First-principles data

Task: estimate the GGA-PBEsol result for a (101) slab of ZrNb$_2$N (P4/nmm, No. 129) (9.4-Å-thick slab).
Answer: N(E) within ~0.2 eV of E$_F$ 0.844 states/eV per atom

Q: What does GGA-PBEsol give for Co$_2$GaGe$_2$ (P-3m1, No. 164)?
A: The mean atomic volume is 13.4 Å^3/atom.

Task: estimate the HSEsol result for a neutral oxygen vacancy defect (Vac$_{O}$) in yttrium(II) oxide (R-3m, No. 166) (28-atom host supercell).
Answer: theoretical gap between the highest occupied and lowest unoccupied levels 0.029 eV

Q: What does GGA-PBEsol give for a (11-20) slab of Mg$_4$Pd$_2$GaAl (P-6m2, No. 187) (10.9-Å-thick slab)?
A: The N(E) within ~0.2 eV of E$_F$ is 0.518 states/eV per atom.